{"compound": "α-cristobalite SiO2(101) surface with 4.9 single silanol groups per nm²", "system": "band of the O-H stretch of OH bonded to Ir and Si (one mode per cell) at the reacting site after the step O-H* + Ir(EtCp)(cod) → O-Ir(cod)* + EtCpH (cod = 1,5-cyclooctadiene), 1.6 nm² supercell", "method": "GGA-PBEsol", "remark": "not checked against measurements; another conformer than in r2SCAN+rVV10; the product may have lower forms", "per-cell infrared absorption intensity for light polarized normal to the surface [km/mol]": 6.4}
{"compound": "reaction Ru(Me-amd)2(CO)2* → Ru(CH3NC(CH3)NCH2)(Me-amd)(CO)2* + H* on Ru(10-15) precovered with 5.9 NH per nm²", "system": "1.69 nm² cell, Me-amd: N,N'-dimethylacetamidinate", "method": "rev-vdW-DF2", "remark": "this method missed its lab check on clean surfaces' barriers; the layer rearranges into a higher form than its reference, and a lower one may exist; the search may have missed a lower arrangement of the layer", "E_TS − E_IS, with the adsorbed reactant as initial state [eV]": 0.73, "energy of the activated complex relative to the reactant in the gas phase [eV]": -2.15, "difference in gas-referenced transition-state energy between the covered and clean surfaces (covered − clean) [eV]": 2.78}
{"compound": "Ga-Zn-O in the amorphous phase (Ga:Zn at. ratio 1:5)", "system": "O atom (bonded to 4 Zn; to 3 Zn without the defect; 2.79 Å from the defect) at interstitial H (charge -1; as H on metal; nearest metals Zn at 1.6 Å, Zn at 1.7 Å, Ga at 3.3 Å, Zn at 3.4 Å and Zn at 3.5 Å)", "method": "r²SCAN", "remark": "not checked against measurements; a learned potential made the glass; usually not the lowest form at this charge; includes a lasting rearrangement of the glass; without the cell's charged background, about 0.2 eV higher per unit of positive charge; with the core hole its sign may differ", "O 1s binding energy shift without final-state effects, relative to the O average in the defect-free film [eV]": 0.23, "O 1s binding energy shift in the initial-state approximation, relative to the same atom without the defect [eV]": 0.53}
{"compound": "amorphous 1:3:2 indium-gallium-zinc oxide", "system": "O atom (bonded to 2 Ga and 1 Zn; 3.95 Å from the defect) at interstitial H (charge +1; as a hydroxyl; nearest metals Zn at 2.3 Å, Ga at 2.3 Å, Zn at 2.8 Å, Ga at 2.9 Å and Ga at 3.0 Å)", "method": "r²SCAN", "remark": "such values missed their lab check; a learned potential made the glass; includes a lasting rearrangement of the glass", "¹⁷O QCC (C_Q) [MHz]": -3.52, "quadrupolar asymmetry": 0.74}
{"compound": "cubic In2O3", "system": "K incorporated on the In sublattice, site 8a, first shell 6 × O at 2.18 Å on average, in the dopant's best-case growth limit, with K at -2.09 eV and In at -2.98 eV versus their elemental reference phases", "method": "r2SCAN with HSE06 band edges", "remark": "not checked against measurements", "E_form at the VBM (q = +1) [eV]": 3.96}
{"compound": "planar-constrained hexagonal h-ZnS with 8.33% of the cations replaced by Ca", "system": "σ = 0, single SQS configuration, Zn44Ca4S48", "method": "HSE06 on r2SCAN+rVV10 geometries", "remark": "not checked against measurements", "ΔE vs. wurtzite (B4) [meV per formula unit]": 281.2}
{"compound": "bare, unpassivated (100) MgO", "system": "surface O atom (bonded to 4 Mg, and to Ta of the adsorbate; 0.7 Å above the adsorbate-free surface's top heavy atom) beside intact adsorbed TaCl5, areal coverage of 0.71 per square nanometer", "method": "r2SCAN ΔSCF on r2SCAN+rVV10 geometries", "remark": "its lab check passed, but had no case like this; a bond of the surface opens", "O 1s binding energy (referenced to the vacuum level of the adsorbate-free surface, calibrated to one measured line) [eV]": 535.37, "ΔE_B(O 1s) relative to the substrate line [eV]": 1.50, "initial-state term of ΔE_B(O 1s) relative to the substrate line [eV]": 2.31, "screening component of the substrate-referenced oxygen 1s binding-energy shift [eV]": -0.81}
{"compound": "individual W adatom at the Os(0001) B-step with triangular microfacets", "method": "GGA-PBEsol", "remark": "the same calculation in r2SCAN+rVV10 missed its lab check on barriers", "activation energy for adatom hopping on the upper terrace [eV]": 0.760, "energy barrier for hops parallel to the step, at its lower edge [eV]": 1.100, "activation energy for hopping down over the step edge, starting at the upper edge [eV]": 1.054, "ES barrier for descent by hopping, E_saddle(step) − E_saddle(terrace) [eV]": 0.434, "E_a for step descent by exchange (initial state at the upper step edge) [eV]": 1.045, "step-edge (Ehrlich–Schwoebel) barrier for interlayer exchange, descent saddle minus terrace saddle [eV]": 0.424}
{"compound": "gaseous Ga(C5Me5)Me2", "system": "name: dimethyl(pentamethylcyclopentadienyl)gallium", "method": "binary-encounter-Bethe (BEB) theory on Hartree-Fock orbitals with an ωB97M-V threshold", "remark": "this method missed its lab check", "maximum of the total ionization cross section σ_ion(E) for electron collisions [Å²]": 33.3}
{"compound": "pristine (110) surface of rutile TiO2", "system": "ordered monolayer of the sulfonic acid C18H38O3S (R-SO3H → RSO3* + H*, R = octadecyl, H* on a surface anion), 2.61 molecules/nm², 1 per cell", "method": "optB88-vdW on rev-vdW-DF2 geometries", "remark": "not checked against measurements; sensitive to the slab's thickness", "energy of reaction per attached molecule starting from the unfunctionalised substrate and the gas (negative if downhill) [eV]": -4.29}
{"compound": "Ti(0001) (clean surface)", "system": "ordered monolayer of the phosphonic acid C12H27O3P (R-PO(OH)2 → RPO3H* + ½ H2, R = dodecyl), 4.49 molecules/nm², 1 per cell", "method": "rev-vdW-DF2", "remark": "not checked against measurements; r2SCAN+rVV10's magnetism here may be an artefact", "work function of the unfunctionalized surface [eV]": 4.60}
{"compound": "rutile GeO2", "space_group": "P42/mnm", "system": "Y on Ge's site, net spin 1 μB at charge 0 and 0 μB at charge -1", "method": "HSE", "remark": "from an extrapolated curve; such values missed their lab check", "E_rel (q = 0, from the q = -1 geometry) [eV]": 0.96, "S (q = 0, from the q = -1 geometry)": 28}
{"compound": "2×2 Si(111) (adatoms plus rest atoms), clean", "system": "etch step CF4(g) → CF3 (on 1 Si) + F (on 1 Si), with the surface's Si-Si parted (CF4 breaking its C-F bond), surface unit cell of 1.54 nm²", "method": "r2SCAN+rVV10", "remark": "not checked against measurements; a spin crossing wasn't calculated", "activation energy from the adsorbed state [eV]": 1.54, "transition state energy with respect to the separated reactants [eV]": 1.32, "E_b,rev [eV]": 3.46, "overall activation barrier (maximum energy increase from any state to a subsequent one) [eV]": 1.54}
{"compound": "α-phase Al2O3(0001) surface after hydroxylation, with an areal density of bridging OH of 15.3 nm⁻²", "system": "reaction O-H* + O-ZrCl3* → (O)2ZrCl2* + HCl (later ligand exchange; following O-H* + ZrCl4 → O-ZrCl3* + HCl; the grafted Zr is bonded to one O and two OH of the surface), surface cell area 1.37 nm²", "method": "r2SCAN+rVV10", "remark": "not checked against measurements", "ΔE_rxn (separated products, best site found) [eV]": 1.56}
{"compound": "the reaction SiI3OCH3* → SiI2OCH3* + I* on Si-terminated NbSi2(10-12) precovered with 11.7 O per nm²", "system": "1.53 nm² cell", "method": "optB88-vdW//rev-vdW-DF2", "remark": "the same calculation in rev-vdW-DF2 missed its lab check on clean surfaces' barriers; the layer has a lower arrangement that the search missed; the surface itself rearranges; the layer rearranges into a higher form than its reference, and a lower one may exist; may include a further rebuilding of the surface; any barrier to entering the layer is left out", "energy of the activated complex relative to the reactant in the gas phase [eV]": -0.52}
{"compound": "monoclinic HfO2", "space_group": "P21/c", "system": "W on Hf's site next to Zr on Hf's site, charge +1, spin 1/2, about C1 symmetry, nucleus: O with 1 W at 1.95 Å and 2 Hf at 2.12 to 2.21 Å, 1.95 Å from the atom with the most spin", "method": "r2SCAN on HSE06 geometries", "¹⁷O quadrupole coupling constant [MHz]": -2.62, "net spin within the atom's Voronoi cell [electrons]": 0.034}
{"compound": "hexagonal GaN", "system": "Mn incorporated on the Ga sublattice complexed with Sn incorporated on the Ga sublattice, overall spin moment 3 μB when the defect charge is +2, 4 μB when it is +1", "method": "DD-r2SCAN", "remark": "the pair isn't bound at some charges; such values missed their lab check", "vertical optical emission energy, conduction band to defect, charge +2 before capture [eV]": 2.38, "vertical excitation energy from the defect level to the CBM, initial charge state +1 [eV]": 3.65, "Franck-Condon photoionization energy for hole release from charge +2 [eV]": 1.31}
{"compound": "TS3 for Si–N cleavage in Si(OH)3-NHSi(NH2)3 (Si3N4 cluster model) by OH⁻ in water", "system": "3 further explicit waters, etchant at 1 mol/L, associative path; at this point: Si-N breaks and H transfer", "method": "B3LYP-D4/C-PCM", "silicon–nitrogen separation along the bond to the leaving group [Å]": 2.399, "magnitude of the unstable-mode frequency [cm-1]": 152}
{"compound": "gaseous TMCTS", "system": "name: 2,4,6,8-tetramethylcyclotetrasiloxane", "method": "binary-encounter-Bethe (BEB) theory on G0W0 levels//ωB97X-D3(BJ)", "remark": "not checked against measurements", "electron energy at which the ionization cross section peaks [eV]": 76}
{"compound": "adlayer of dmap on Al-terminated NiAl(100)", "system": "1.49 nm² cell, dmap: 1-dimethylamino-2-propoxide", "method": "r2SCAN+rVV10//rev-vdW-DF2", "remark": "not checked against measurements; a forced packing, past saturation", "adlayer energy of formation normalised per adsorbate, 5.4 adsorbates per nm², reference gases CH4, H2O, NH3 and H2 [eV]": 3.78, "adlayer energy of formation normalised per adsorbate, 6.0 adsorbates per nm², reference gases CH4, H2O, NH3 and H2 [eV]": 4.17}
{"compound": "adsorbate-free Cu (111) facet", "system": "C atom (bonded to 3 H and C) of intact adsorbed HexSH, areal coverage of 0.67 per square nanometer", "method": "RPBE ΔSCF on r2SCAN+rVV10 geometries", "remark": "its lab check passed, but had no case like this", "C 1s core-level binding energy (CLBE, Fermi-level reference, aligned to one measured peak) [eV]": 284.49}
{"compound": "orthorhombic TiSi", "space_group": "Pnma", "system": "I hopping between interstitial positions, resting state I_Si plus kicked-out Si, rate-limiting saddle of three-dimensional migration, CN = 3 Si + 4 Ti, off-lattice host Ti", "method": "r²SCAN", "remark": "rough, from a coarse k-mesh", "relaxation volume [Å³]": 38.4}
{"compound": "elementary step NH3* → NH2* + H* on Cl-covered Mo(321) with 7.2 preadsorbed Cl atoms per nm²", "system": "1.11 nm² surface supercell", "method": "harmonic transition-state theory on optB88-vdW//rev-vdW-DF2", "remark": "the same calculation in rev-vdW-DF2 missed its lab check on clean surfaces' barriers", "log₁₀ of the forward rate constant k_f (s⁻¹) at 200 °C": 2.8, "log₁₀ of the forward rate constant k_f (s⁻¹) at 300 °C": 4.5, "log₁₀ of the forward rate constant k_f (s⁻¹) at 400 °C": 5.7, "log10 of the reverse reaction rate per site in s⁻¹ at unit coverages and 300 °C": -1.3}
{"compound": "one Cs atom on free-standing monolayer 1T-TiS2 with two S vacancies, one in each face and as close as they can be", "method": "HSE06+rVV10 on r2SCAN+rVV10 geometries", "remark": "the same calculation in r2SCAN+rVV10 missed its lab check; the empty opening is metastable", "E_ads at the most favorable site, referenced to the isolated atom, positive for binding [eV]": 3.56, "saddle-point energy for permeation relative to the free atom [eV]": -0.01, "energy of the lowest-energy site referenced to the adatom on the pristine sheet [eV]": -0.16, "E_TS for penetration vs. adatom on the pristine sheet [eV]": 3.39}
{"compound": "N_O with added F near the a-SiO2/a-InGaZnO4 interface", "system": "3.0 Å from interface 1 on the amorphous InGaZnO4 side", "method": "TASK", "remark": "one site in one model; one charge is only metastable; the glass itself may hold the carrier; includes a wider rearrangement of the stack; an unsure charge correction; its depth differs with its charge; the same calculation in HSE06 missed its lab check", "Fermi level above the amorphous InGaZnO4 VBM at which charge states +6 and +4 have equal formation energy [eV]": -0.87, "Fermi level above the amorphous InGaZnO4 VBM at which charge states +4 and +3 have equal formation energy [eV]": 3.06}
{"compound": "reaction Ru(tmm)(CO)3* → Ru(CH2C(CH)CH2)(CO)3* + H* on Al-terminated RuAl(100) precovered with 14.9 Al per nm²", "system": "1.61 nm² cell, tmm: trimethylenemethane", "method": "harmonic transition-state theory on optB88-vdW//rev-vdW-DF2", "remark": "the same calculation in rev-vdW-DF2 missed its lab check on clean surfaces' barriers; the surface itself rearranges; the layer is metastable; a lower path, on which other bonds change too, may exist; may be too fast, as any rise to the separated fragments isn't counted", "log10 of the reactive sticking coefficient at 300 °C": -0.6}
{"compound": "Al(111) (clean surface)", "system": "ordered monolayer of the alkyne C6H10 (R-C≡CH → RCC* + ½ H2, R = butyl), 4.84 molecules/nm², 1 per cell", "method": "rev-vdW-DF2", "remark": "this kind of calculation missed its lab check", "SAM thickness (uncoated surface's top atom to molecules' top atom, H atoms excluded) [Å]": 7.2}
{"compound": "tetragonal W2N", "space_group": "I4_1/amd", "system": "Si incorporated on the N sublattice", "method": "r²SCAN", "Si Bader charge [e]": -0.22, "μ(Si) [Bohr magnetons]": 0, "relaxation volume [Å³]": 13.8, "minimum Si-W distance [Å]": 2.27, "minimum Si-N distance [Å]": 2.72}
{"compound": "freestanding GaN thin film with (0001) orientation and 7 cation layers derived from the wurtzite structure (P63mc)", "system": "2×2 cell of 35 Å², terminated by 3 OH⁻ (positive face) and 3 H⁺ (negative face), with 1 Ga replaced by Y in the surface cation layer at the negative face", "method": "one-shot HSE06 on r2SCAN+rVV10 orbitals and geometries", "remark": "the same calculation in r2SCAN+rVV10 missed its lab check", "energy of segregation from the film centre (negative if exothermic) [eV per Y]": -0.032}
{"compound": "hexagonal Ge3N4", "space_group": "P6_3/m", "system": "β-Si3N4 structure, (01-10)[0001] shear, other stress components relaxed", "method": "r²SCAN", "remark": "this method missed its lab check", "ideal shear strength (first maximum of the true stress) [GPa]": 12.8, "theoretical strength as a fraction of the shear modulus (τ_th/μ)": 0.178}
{"compound": "dissociation of adsorbed MoF into adsorbed Mo and F on Si-terminated Mo3Si(110) precovered with 14.8 Si per nm²", "system": "1.35 nm² surface supercell", "method": "optB88-vdW//rev-vdW-DF2", "remark": "the same calculation in rev-vdW-DF2 missed its lab check on clean surfaces' barriers; the layer has a lower arrangement that the search missed; the barrier may be too high, as the path starts above the reactants' lowest state; the saddle has no imaginary mode on a rigid slab; the surface itself rearranges; a lower path, on which other bonds change too, may exist", "difference in gas-referenced transition-state energy between the covered and clean surfaces (covered − clean) [eV]": -0.54}
{"compound": "(2×1) phase of H-capped Si(001)", "system": "reaction Ga(CH3)3(g) + H* → Ga(CH3)2* + CH4(g) (exchange with a surface group; the two bonds swap partners) at a surface Ge atom next to Ge, 2.36 nm² surface cell", "method": "r2SCAN+rVV10", "final length of the Ga-Ge bond formed in the reaction [Å]": 2.44}